Crystal; Symmetry; Case; Functional; Remark; Result
β-gallium oxide; C2/m; complex formed by a beryllium atom occupying a gallium lattice site and a sulfur atom occupying an oxygen lattice site, charge 0, spin 1/2, on the Ga site with 4 O at a mean 1.84 Å and the O site with 3 Ga at a mean 1.91 Å, about Cs symmetry, nucleus: S with 1 Be at 2.17 Å and 2 Ga at 2.32 Å, part of the defect and with the most spin; DD-PBE0 on HSE06 geometries; "this charge is never the stable one; the isotropic part lacks core polarization"; "A_iso(³³S) 18.7 MHz; b(³³S) [A∥ = a + 2b] 75.9 MHz"
Co substituting for Ni at the (101) twin boundary in MnP-type NiSi; -; 0.99 solute atoms per nm²; r2SCAN + Landauer transport; "this method missed its lab check on pure metals' clean boundaries; a lower structure may exist; the solute hardly binds there; the solute's site lies off the boundary plane; may not be converged"; "RA_doped − RA_clean 0.15 fΩ m²; AR 1.83 fΩ m²; mean electron reflectance 53.3 %; G/A (Landauer) 0.2913 ×10¹⁵ S/m²"
intermediate of the gas-phase ligand exchange Hf(N(CH3)2)3Cp + BH3 → HfH(N(CH3)2)2Cp + BH2N(CH3)2; -; S = 0, new bonds formed and old bonds not yet broken; ωB97X-D3(BJ); -; "entropy difference ΔS vs. free reactants (298 K, 1 bar) -190.7 J/(mol K); Hf···B separation in the additional bonding contact between the reactants 2.43 angstrom; Hf-B MBO (additional reactant–reactant bond) 0.32; Hf···H separation in the additional bonding contact between the reactants 2.25 angstrom; Hf-H MBO (additional reactant–reactant bond) 0.16; Σq_Hirshfeld (atoms of reactant 1) 0.21 e"
Si₀.₅Ge₀.₅(100)-2×1 with one F saturating the dangling bond of each dimer atom; -; "etch step (*Ge)(*Si)SiF2 + H(g) → (*Ge)SiHF2 + *Si• (H• breaking the Si-Si back bond; once the site has reacted with 1 F2), at a site with one Si that starts bonded to F at 1.59, F at 1.59, Si at 2.34 and Ge at 2.38 Å, whose 2.34 Å bond breaks, 1.22 nm² cell"; r2SCAN+rVV10; "this method missed its lab check on barriers; for an etchant aimed at that atom, though a free one may go elsewhere; no saddle was found; one random arrangement of the alloy; semilocal DFT tends to lower or remove radicals' barriers"; barrier height above the first point on the reaction path 0.00 eV
wurtzite GaN with Zn on 16.7% of the cation sites and Hf on 16.7% of the cation sites; -; (0001) film at +2% biaxial strain, one quasi-random Ga32Zn8Hf8N48 cell, uniform polarization reversal through the layered hexagonal structure; HSE06 on r2SCAN+rVV10 geometries; not checked against measurements; ferroelectric switching barrier 296.6 meV per formula unit
amorphous Ga-Zn oxide (Ga:Zn = 1:5); -; "O atom (neighbours Ga at 1.89 Å (which has 4 O), Zn at 1.92 Å (3 O), Zn at 2.06 Å (4 O), Zn at 2.29 Å (4 O); 2.72 Å from the defect) at an O vacancy (charge +2; the missing O was bonded to 1 Ga and 3 Zn; nearest metals Zn at 2.0 Å, Zn at 2.4 Å, Zn at 2.6 Å, Ga at 2.6 Å and Zn at 3.0 Å)"; LAK ΔSCF on r2SCAN geometries; "not checked against measurements; a learned potential made the glass; without the cell's charged background, about 0.2 eV higher per unit of positive charge"; O 1s chemical shift in binding energy, referenced to the average of all O sites in the defect-free film 0.50 eV
reaction Ir(C2H4)2(acac)* → Ir(C2H4)2* + acac* on Ir(211) precovered with 6.6 CH3 per nm²; -; 1.82 nm² cell, acac: acetylacetonate; harmonic transition-state theory on optB88-vdW//rev-vdW-DF2; "the same calculation in rev-vdW-DF2 missed its lab check on clean surfaces' barriers; the barrier may be far too high, as the path may not begin at the reactant's lowest pose; DFT didn't follow the whole path; may be too fast, as any rise to the separated fragments isn't counted"; "decadic logarithm of the forward rate coefficient in s⁻¹ at 200 °C 0.1; decadic logarithm of the forward rate coefficient in s⁻¹ at 300 °C 1.9; decadic logarithm of the forward rate coefficient in s⁻¹ at 400 °C 3.2"
C_O-H complex near the amorphous Al₂O₃/bixbyite In₂O₃(001) interface; -; 0.4 Å from interface 1 on the amorphous Al₂O₃ side; DFT-HSE06; "one site in one model; a metastable level; the passivant doesn't stay bonded at the defect; includes a wider rearrangement of the stack; an unsure charge correction; its depth differs with its charge; this method missed its lab check"; +6/+5 transition level above the VBM of bixbyite In₂O₃ 0.76 eV
GaN; P63mc; recoiling Ga atom, wurtzite structure, bonded to 4 N, 192-atom cell at 0 K, kicked along [-0.52 1 -0.48 0.13], 41° from pointing at a bonded neighbour, on a line that passes 0.5 Å from the Ga atom 3.2 Å ahead; r2SCAN molecular dynamics; -; "highest kinetic energy reached by any atom except the primary knock-on atom after a recoil of 35.7 eV 10.6 eV; highest kinetic energy reached by any atom except the primary knock-on atom after a recoil of 42.8 eV 13.3 eV; highest kinetic energy reached by any atom except the primary knock-on atom after a recoil of 46.9 eV 15.0 eV; highest kinetic energy reached by any atom except the primary knock-on atom after a recoil of 51.4 eV 16.6 eV"
amorphous InGaZnO4 (cooled at 3 K/ps); -; "O atom (bonded to 3 In; 3.28 Å from the defect) at an O vacancy holding one H (charge -1; as H on metal; the missing O was bonded to 1 In, 1 Ga and 1 Zn; nearest metals Ga at 1.6 Å, In at 1.9 Å, Zn at 1.9 Å, Ga at 3.2 Å and In at 3.5 Å)"; DFT-r2SCAN; "not checked against measurements; a learned potential made the glass; metals trap two of the electrons, and in HSE06 such forms are almost never as stable as charge +1; includes a lasting rearrangement of the glass; without the cell's charged background, about 0.2 eV higher per unit of positive charge; with the core hole its sign may differ"; "initial-state ΔBE(O 1s) vs. the O mean in the defect-free film -0.22 eV; O 1s BE shift (initial state only, same atom, defective minus pristine) 0.07 eV"
initially bare tetragonal SrTiO3(001), SrO-ended, after adsorbing 0.8 HBr per nm²; -; 1.21 nm² cell; r2SCAN+rVV10; -; "mean net atomic charge (Bader) before modification, surface O that gains 1 added H neighbors -1.39 e; ⟨q_Bader⟩ after modification, surface O coordinated by 1 added H -1.39 e; mean length of the intact back bonds to Sr, Ti before the modification (surface O bonded to 1 H of the added atoms) 2.475 Å; mean length of the intact back bonds to Sr, Ti after the modification (surface O bonded to 1 H of the added atoms) 2.451 Å"
monoclinic ZrO2; P21/c; Al on Zr's site next to Ta on Zr's site, charge -1, spin 1/2, about C1 symmetry, nucleus: O with 1 Ta at 2.02 Å and 2 Zr at 2.12 to 2.14 Å, 2.02 Å from the atom with the most spin; PBEsol on HSE06 geometries; -; "isotropic ¹⁷O hyperfine constant A_iso 2.58 MHz; uniaxial hyperfine constant b of the oxygen-17 nucleus (A∥ = a + 2b) -2.15 MHz; electric quadrupole interaction constant eQV_zz/h of O-17 -1.32 MHz; net unpaired spin inside the atomic Voronoi polyhedron 0.021 electrons"